Calculated properties

Formula  Case  Method  Remark  ΔBE(V 2p3/2) vs. V bonded to O and 3 Cl in VOCl3(g) [eV]
(101) face of alpha-cristobalite SiO2 carrying 4.9 hydroxyls per square nanometre as single silanols  V atom (in C4H13N2OV; bonded to 2 N and O, and to O of the surface) of the adsorbed product of the step O-V(NMe2)3* + H2O → O-V(NMe2)2(OH)* + HNMe2 (earlier: V(NMe2)4 binds at O-H and loses NMe2 as HNMe2), 0.61 nm⁻² coverage  PBEsol ΔSCF on r2SCAN+rVV10 geometries  not checked against measurements; the product may have lower forms; less sure, as electrons probably drifted into a level that the hole pulls down; about the mean of a spin-split line; less sure for a transition metal in a compound  -3.32